Q: What does transition-state theory on r2SCAN+rVV10 give for (diethylamino)trimethylsilane adsorbed on amorphous Si3N4 with surface densities of 4.3 NH2 and 4.3 NH per nm² (simulation cell cross-section 1.16 nm²) (remark: not checked against measurements; one patch of a glass that a learned potential made; the slab has a lower form)?
A: The Arrhenius activation energy of molecular desorption at 250 °C is 0.69 eV, the log10(A_des / s⁻¹) for molecular desorption at 250 °C is 18.1, the log10[k_des,mol (s⁻¹)] at 150 °C is 9.8, the log10[k_des,mol (s⁻¹)] at 250 °C is 11.4 and the log10[k_des,mol (s⁻¹)] at 350 °C is 12.5.

Q: What does r2SCAN-D4//ωB97X-D3(BJ) give for gaseous SiMe(SH) (name: methyl(sulfanyl)silicon) (remark: not checked against measurements)?
A: The ionization energy without geometry relaxation is 8.39 eV, the adiabatic ionisation potential (AIP) is 7.97 eV, the electron affinity (vertical) is 0.48 eV, the adiabatic electron affinity is 0.72 eV and the negative-ion vertical detachment energy is 0.81 eV.

Task: estimate the RPBE//rev-vdW-DF2 result for the reaction AlH2(Me-amd)* → AlH(Me-amd)* + H* on Al/Sc-terminated Al3Sc(111) (Me-amd: N,N'-dimethylacetamidinate) (remark: no saddle, as the path falls straight to the products; the reactant is unbound in this method, so this means little; the top lies below the separated reactants or products).
Answer: energy barrier of the proposed pathway from the adsorbed reactant -1.14 eV

Q: What does r2SCAN with HSE06 band edges give for the point defect Se_O in wurtzite zinc oxide (remark: a further charge may be stable)?
A: The highest stable charge state is 2 e and the lower end of the stable charge-state range is 0.00 e.

Q: What does PBEsol on r2SCAN+rVV10 geometries give for a shorted PbZr0.5Ti0.5O3 FeCAP (P4mm phase, (001) orientation) with SrO-terminated SrIrO3(001) on both sides (17 cation planes thick, ending in (Zr,Ti)O2, ordered alloy, cubic perovskite SrIrO3 strained to fit the film, abrupt single-domain model) (remark: the same calculation in HSE06 missed its lab check; sensitive to spin; a band edge is near the Fermi level in r2SCAN+rVV10, so carriers may spill into the film)?
A: The electron injection barrier at the electrode from which the polarization points away is 1.89 eV, the conduction-band offset from the electrode Fermi level (P toward the interface) is -0.03 eV, the φ_Bp at the interface where P points from the electrode into the film is 0.54 eV and the hole Schottky barrier height with polarization pointing toward the interface is 2.46 eV.

Q: What does RPBE + transition-state theory with a kT/h prefactor give for a regular Si-O bond near the interface of orthorhombic Hf0.5Zr0.5O2(100) on amorphous SiO2 (0.6 Å into the amorphous SiO2 from interface 1, total charge 0, reaction: among the atoms of Si-O + HF, a step that breaks Hf-O, Hf-O, Si-O, Si-F and O-H and forms Hf-O, Hf-O, Si-F, Si-O and O-H) (remark: one path at one site in one model; a more direct path may be much lower; may include a change elsewhere in the stack; more than one step, with one saddle converged; not checked against measurements)?
A: The log10 of the forward rate constant (s⁻¹) from the ZPE-corrected barrier at 125 °C is -10.5, the log10 of the forward rate constant (s⁻¹) from the ZPE-corrected barrier at 400 °C is -0.7, the log10 k_−1 (k_−1 in s⁻¹, reverse step, ZPE-corrected) at 125 °C is 10.7 and the log10 k_−1 (k_−1 in s⁻¹, reverse step, ZPE-corrected) at 400 °C is 11.8.

Q: What does r2SCAN+rVV10 give for Ca-Ge co-doped wurtzite AlN with 12.5% Ca and 12.5% Ge on the cation sites (0 GPa, Al36Ca6Ge6N48 quasirandom supercell, single configuration, one polar domain) (remark: this method missed its lab check)?
A: The piezoelectric coefficient d33 is 6.0 pm/V, the piezoelectric coefficient d31 is -2.5 pm/V, the piezoelectric coefficient d15 is -3.8 pm/V and the piezoelectric strain coefficient d33,f of a laterally clamped film, along c is 4.30 pm/V.

Task: estimate the HSE06 on r2SCAN geometries result for an interstitial In atom in Si-rich hydrogenated amorphous silicon nitride (a-SiN:H) containing 13 at.% H (net charge +3, Fermi energy at midgap, cell average over ground-state sites) (remark: not checked against measurements; the glass is a bond-switching model).
Answer: formation energy with μ_In set to the energy of an isolated In atom 2.27 eV

Task: estimate the PBE0-D3(BJ)//ωB97X-D3(BJ) result for the gas-phase ion-pair formation e⁻ + PH2(NEtMe) → PH(NEtMe)⁺ + H⁻ + e⁻ (remark: not checked against measurements).
Answer: 0 K thermochemical limit for the reaction 9.07 eV

Task: estimate the rev-vdW-DF2 result for cyclo[CH2CH2CH2CH2CH2CH]* → cyclo[CH2CH2CH2CH2CHCH]* + H* on Mo(321).
Answer: carbon-hydrogen distance in the activated complex (bond being broken) 1.53 angstrom, modulus of the imaginary harmonic frequency of the transition structure on a rigid slab 798 1/cm, net adsorbate charge at the transition state from Bader analysis -0.59 e and ZPE correction to E_a,fwd -0.14 eV

Q: What does LAK on r2SCAN geometries give for an In atom (neighbours O at 2.08, 2.10, 2.13, 2.16, 2.21 and 2.47 Å; nearest metal In at 3.12 Å; 5.01 Å from the defect) at an O vacancy (charge +1; the missing O was bonded to 2 In, 1 Ga and 1 Zn; nearest metals In at 1.7 Å, In at 1.9 Å, Ga at 2.2 Å, Zn at 3.0 Å and Ga at 3.4 Å) in amorphous In-Ga-Zn-O (In:Ga:Zn = 3:1:2) (remark: not checked against measurements; a learned potential made the glass; it may ionize in a larger cell; the isotropic part lacks core polarization; this form is never the stable one in HSE06)?
A: The A_iso(¹¹⁵In) is 39.7 MHz, the principal ¹¹⁵In hyperfine coupling constant of least magnitude is 37.8 MHz, the second-strongest principal hyperfine coupling to the indium-115 nucleus is 38.1 MHz and the principal value of A(¹¹⁵In) with the largest magnitude is 43.2 MHz.

Task: estimate the HSE06-D3(BJ) on r2SCAN+rVV10 geometries result for antiparallel-stacked bilayer SnS2 (AbC CbA) (under a normal load of 4 GPa, stacking sequence read from the bottom, uppercase = anion) (remark: not checked against measurements; sensitive to the layer spacing, which this method didn't relax).
Answer: H − H(AbC AcB) 315.05 meV per unit cell